First-principles data

## amorphous SiO2 with 4.1 OH per nm², reaction O-H* + HfCp(NMe2)3 → O-Hf(C5H5)(NMe2)2* + HNMe2 (HfCp(NMe2)3 = (cyclopentadienyl)tris(dimethylamido)hafnium) at a full inhibitor layer of 2,2,6,6-tetramethyl-3,5-heptanedione (enol) (bound by Hthd + OH* → C11H19O2* + H2O; 1.4 per nm²), 1.45 nm² cell, gas at 10 Pa
transition-state theory on r²SCAN+rVV10 results
remark: not checked against measurements; one patch of a glass that a learned potential made; the reference layer relaxed to a lower form; the slab has a lower form; with estimated vibrations
log10 of the net rate per site in s⁻¹ at 150 °C, ignoring competing reactions: -12.6
log10 of the net rate per site in s⁻¹ at 250 °C, ignoring competing reactions: -11.3
log10 of the net rate per site in s⁻¹ at 350 °C, ignoring competing reactions: -10.4

## initially clean AlN(10-10) after adsorption of 13.0 H atoms per nm², lateral cell area of 0.93 nm²
r²SCAN+rVV10 results
change in vacuum level on surface modification, aligned to the potential in the slab interior: 1.13 eV

## the aqueous equilibrium [Au(NH3)2(H2O)2]³⁺ ⇌ [Au(NH3)2(OH)(H2O)]²⁺ + H⁺
ωB97M-V/C-PCM//B3LYP-D4 with no outer waters and a literature proton hydration energy results
remark: the same calculation in ωB97M-V/SMD missed its lab check
pKa value at 25 °C: -20.8

## amorphous Si4O5N2, one Ne atom, at one cell's bottleneck, in a ring of 6 Si, 3 N and 3 O atoms, centred 2.05 Å from the nearest atom of the undisturbed glass, closest contact Ne to O 2.38 Å, at the transition state
r²SCAN+rVV10 results
remark: a learned potential made the glass; the top is approximate, as no saddle converged
harmonic vibrational frequency of the guest's highest mode with the glass atoms frozen: 290 cm^-1
ω_harm of the guest (2nd highest mode, fixed host): 180 cm^-1

## amorphous TiO2 film surface with an areal OH density of 4.1/nm², reaction [C4H9S]* + Ru(tmm)(CO)3 → [C4H9S]Ru(tmm)(CO)2* + CO (Ru(tmm)(CO)3 = tricarbonyl(trimethylenemethane)ruthenium) at a full inhibitor layer of butanethiol (bound by BuSH + OH* → C4H9S* + H2O; 2.7 per nm²), 1.46 nm² supercell, gas pressure 10 Pa
transition-state theory on optB88-vdW//r²SCAN+rVV10 results
remark: not checked against measurements; from a constrained structure, not a true saddle; one patch of a glass that a learned potential made; with estimated vibrations
Ea(from adsorbed state, 250 °C) in the Arrhenius rate law: 1.41 eV
log10 of the forward rate constant from the adsorbed state (s⁻¹) at 250 °C: -0.9
decadic logarithm of the reverse reaction rate constant, k in s⁻¹, at 250 °C: 10.1
log10 of the reaction probability at 250 °C: -10.4

## the 180° domain wall on (21-30) in wurtzite MgTe, an IDB* with a kink every 2½ cells, whose step moves those kinks, at -3% biaxial strain across the polar axis
r²SCAN+rVV10 results
remark: not checked against measurements
domain wall energy per unit area: 108.2 mJ/m²
activation energy per unit area for moving the entire domain wall one step: 70.9 mJ/m²
critical field for barrierless motion of the entire domain wall at 0 K: 19 MV/cm
polarisation difference between the two domains separated by the wall: 96.2 μC/cm²

## clean Ru(0001) surface, surface Ru atom (bonded to 9 Ru, and to O of the adsorbate; level with the adsorbate-free surface's top heavy atom) beside reacted MeCHO (split into C2H3O (on Ru) and H (on Ru)), at a coverage of 0.99/nm²
r²SCAN+rVV10 results
remark: other products may be lower
minimum bond distance r_min(Ru–Ru): 2.59 Å
longest Ru–Ru bond: 2.76 Å
ruthenium–oxygen bond distance to the adsorbate: 2.12 Å

## hydroxylated m-HfO2(-111) with terminal and bridging OH coverages of 2.3 and 2.3 nm⁻², surface Hf atom (bonded to 6 O, and to O of the adsorbate; 1.8 Å below the adsorbate-free surface's top heavy atom; one of 2 alike) beside reacted hexafluoroacetylacetone (enol) (split into C5HF6O2 (on Hf) and H (on O)), at a coverage of 0.76/nm²
r²SCAN on r²SCAN+rVV10 geometries results
remark: other products may be lower
ground-state partial charge on Hf from Bader analysis: 2.69 e
final-state partial charge on Hf from Bader analysis, including the charge of the core hole: 2.84 e
full span of initial-state Hf 4f7/2 XPS shifts within the set of like atoms (highest − lowest): 0.06 eV

## a regular Al-O bond near the interface of Al2O3 on GaN(0001), 1.6 Å into the amorphous Al2O3 from interface 1, the Ga face, (0001), of GaN against Al2O3, total charge 0, reaction: among the atoms of Al-O + HF, a step that breaks O-Al, Al-O and O-Al and forms Ga-O, O-Al, O-Al, O-Al, Al-O and Al-F
HSE06 results
remark: one path at one site in one model; not checked against measurements
reaction energy ΔEr (EFS − EIS): -0.26 eV

## Mn adatom on free-standing bicrystalline graphene with a pentagon-heptagon tilt boundary, θ = 21.8°, adatom binding site, substrate supercell of 96 atoms
r²SCAN+rVV10 results
work function on the adatom side of the sheet: 4.06 eV

## InGaZnO4 with an amorphous structure, O atom (of a hydroxyl; neighbours Ga at 1.86 Å (which has 5 O), In at 2.14 Å (5 O); H at 0.982 Å; 0.98 Å from the defect) at interstitial H (charge -1; as a hydroxyl; nearest metals Ga at 2.3 Å, In at 2.8 Å, In at 2.9 Å, In at 3.2 Å and In at 3.3 Å)
LAK ΔSCF on r²SCAN geometries results
remark: a learned potential made the glass; it may ionize in a larger cell; metals trap two of the electrons, and in HSE06 such forms are almost never as stable as charge +1; without the cell's charged background, about 0.2 eV higher per unit of positive charge
O 1s core-level binding energy shift relative to the O average in the defect-free film: 1.47 eV

## Hf0.5Zr0.5O2 in the polar orthorhombic Pca2_1 phase, (011) thin film under +2% epitaxial strain, equal biaxial, one Hf16Zr16O64 SQS supercell, single-domain, Cartesian 1 along the longest lattice vector of the polar cell, 3 along +P with fluorite as the zero of polarization
PBEsol results
remark: not checked against measurements
piezoelectric tensor component e33: -1.66 C m⁻²
piezoelectric tensor component e31: -2.74 C m⁻²
piezoelectric tensor component e32: -1.97 C m⁻²
piezoelectric tensor component e15: -0.52 C m⁻²
piezoelectric tensor component e24: 0.65 C m⁻²

## H interstitial in amorphous Ga-Zn-O (Ga:Zn = 1:2), 156-atom cell, configuration 5
r²SCAN + transition-state theory results
remark: a learned potential made the glass; not checked against measurements
ratio of proton to deuteron diffusion coefficients at 100 °C: 2.7
ratio of proton to deuteron diffusion coefficients at 200 °C: 2.2
ratio of proton to deuteron diffusion coefficients at 300 °C: 1.9
ratio of proton to deuteron diffusion coefficients at 400 °C: 1.7

## TiNi2Cu (Pmmn, orthorhombic), cell chosen so that a < b
TASK results
remark: not checked against measurements
ρ₀λ product along a (constant mean free path approximation): 9.12 ×10⁻¹⁶ Ω m²
ρλ along the b axis at constant λ: 10.0 ×10⁻¹⁶ Ω m²
product of bulk resistivity and electron mean free path for current along c, with constant mean free path: 22.2 ×10⁻¹⁶ Ω m²
direction-averaged ρ₀λ product (constant mean free path approximation): 11.8 ×10⁻¹⁶ Ω m²

## an isolated pair of neutral Ge and Hg atoms, lowest electronic state found, spin-unrestricted
scalar-relativistic r²SCAN results
remark: spin-contaminated, so the true ground state's may differ
number of excess majority-spin electrons at a distance of 0.35 Å: 2

## surface reaction SiH2I2* → SiH2I* + I* on the Si-terminated MnP-type RhSi(011) surface (axes b < a < c)
harmonic transition-state theory on RPBE//rev-vdW-DF2 results
remark: it probably has a faster way to split
log₁₀(k_−1/s⁻¹), reverse step, per site with θ = 1 for each reacting adsorbate, T = 300 °C: -4.4
log₁₀ of the surface reaction probability per collision from the gas phase at 300 °C: -12.4

## *Rh(CH3)(PF3)2 + *H → *Rh(PF3)2 + *CH4 on the mixed Al/Rh-terminated RhAl(110) surface
harmonic transition-state theory on r²SCAN+rVV10//rev-vdW-DF2 results
remark: the same calculation in rev-vdW-DF2 missed its lab check on barriers
log10 of the site-normalized forward rate constant in s⁻¹ at unit coverages, 200 °C: 7.7
log10 of the site-normalized forward rate constant in s⁻¹ at unit coverages, 300 °C: 8.7
log10 of the site-normalized forward rate constant in s⁻¹ at unit coverages, 400 °C: 9.4
log₁₀(k_−1/s⁻¹), reverse step, per site with θ = 1 for each reacting adsorbate, T = 300 °C: 0.6

## β-Ga2O3 (space group C2/m) doped with 1.6×10²¹ cm⁻³ Ge (4.17% substitution on the Ga sublattice), periodic supercell, dopant charge state q = 0, site next to 4 O, undoped r2SCAN cell parameters, site point group m, SOC not included
TASK on r²SCAN geometries results
remark: the same calculation in HSE06 missed its lab check; another form is close in energy, and other methods may prefer it
Moss–Burstein shift from rigid-band filling of the pure host to the same electron concentration: 1.293 eV
rigid-band conductivity effective mass of the pure host at the same free-electron density: 0.492 m0
unscreened plasmon energy of the undoped host at matched electron density in the rigid-band approximation (RBA): 2.11 eV

## aqueous cleavage of the Ge-Si bond of Ge(OSiH3)(SiH3)2-SiH3 (a cluster model of SiGe under its native oxide) by F⁻, associative pathway, 3 additional explicit waters, etchant concentration 1 mol/L
PBE0-D3(BJ)/SMD//B3LYP-D4 results
remark: this method missed its lab check; ωB97M-V's barriers for Ge and SiGe are far above those from measured etch rates
Gibbs free energy barrier at 25 °C (largest rise from the reactants or any preceding minimum): 152.1 kJ/mol
log10 of the reaction rate per bond in 1/s from the Eyring equation at 25 °C with 1 M etchant: -13.9

## gas-phase reaction WF6 + Si(OH)2(OSiH3)2 → W(OSi(OH)(OSiH3)2)F5 + HF, second reactant: a molecular model of a geminal silanol; surface modeled: silica
PW6B95-D3(BJ)//ωB97X-D3(BJ) results
remark: not checked against measurements
heat of reaction ΔH at 298 K: -22.9 kJ/mol

## Ge(100)-(2×1) passivated with one Cl per dimer atom (two per dimer), etch step (*Ge)GeCl3 + *Ge-Cl → *Ge-*Ge + GeCl4(g), where the two that stay were already bonded before the step (GeCl4 leaving, with a neighbour's Cl; once the site has reacted with 2 HCl), lateral cell area of 1.28 nm²
rev-vdW-DF2//r²SCAN+rVV10 results
remark: r2SCAN+rVV10 missed its lab check on desorption; includes the strain of a crowded layer
reaction energy to the separated products: 0.74 eV
desorption energy of the volatile product: 0.17 eV

## the reaction 1/2 [Al(CH3)2Cl]2(g) + 1/3 [CuCl]3(g) → Cu(s) + Al(CH3)Cl2(g) + CH3(g)
ωB97M-V with measured sublimation enthalpies results
remark: this method missed its lab check
ΔH_rxn(298 K): 1.33 eV

## 3C-SiC (F-43m, cubic), palladium hopping between interstitial positions, path: the lowest for long-range travel, charge 0
PBEsol results
remark: not checked against measurements
diffusion barrier: 1.83 eV

## wurtzite-structure AlN containing 8.33 at.% magnesium and 8.33 at.% hafnium relative to total cations, (0001) layer biaxially strained by +2%, one Al40Mg4Hf4N48 quasirandom cell, no configurational averaging
LDA results
remark: not checked against measurements
clamped static relative permittivity perpendicular to the c axis: 8.98
static relative permittivity εr along c at constant strain: 12.19